Crystal, System, Functional, Remark, "Theoretical intrinsic coercivity from the steepest slope of the polarization-reversal path, forward [MV/cm]", "Ideal coercive field from the steepest point of the switching energy profile, backward [MV/cm]"
polar orthorhombic (Pca21) ZrO2 with Ge on 6.25% of the cation sites, "(001) film at +1% biaxial strain, one quasi-random Zr30Ge2O64 cell, uniform polarization reversal with the polar and spacer layers swapping roles", r²SCAN+rVV10, this method missed its lab check; real films switch at far lower fields, 5.2, 6.3